First-principles data

- trigonal CsGeSbI₆ [#149]: r2SCAN bulk modulus 10 GPa
- trigonal MgGeTeO₆ [#149]: HSE06 bulk modulus 138 GPa
- tetragonal Pt₃Zr [#139]: PBEsol bulk modulus 245 GPa
- tetragonal CoFeNd₂O₆ [#123]: PET-OMat-S (machine-learned potential) bulk modulus 151 GPa
- monoclinic Ga₂AgS₃Cl [#8]: PBEsol bulk modulus 32 GPa
- rhombohedral CrLiSe₂ [#166]: PET-OMat-S (machine-learned potential) bulk modulus 50 GPa
- tetragonal Pt₃LaGe [#99]: HISS bulk modulus 146 GPa
- rhombohedral GaIr₃Mg₂ [#166]: r2SCAN bulk modulus 178 GPa
- monoclinic gallium arsenate (GaAsO₄) [#14]: r2SCAN bulk modulus 224 GPa
- cubic SnNi₃ [#221], on the lattice of Ni3Fe: SevenNet-l3i5 (machine-learned potential) bulk modulus 369 GPa
- TaV3O8 [R-3], on the lattice of TaIr3O8: r2SCAN bulk modulus 218 GPa
- tetragonal Al₃CuCo₃Ag [#99]: MACE-MPA-0 (machine-learned potential) bulk modulus 142 GPa
- NbPd2Au [R-3m], on the lattice of VPd2Au: PBEsol bulk modulus 268 GPa
- tetragonal BiPd₆Sc [#123]: SevenNet-l3i5 (machine-learned potential) bulk modulus 144 GPa
- tetragonal AgNiZrSi₂ [#119]: HSE06 bulk modulus 157 GPa
- tetragonal MgBaTe₂ [#123]: PET-OMAD-S (machine-learned potential) bulk modulus 39 GPa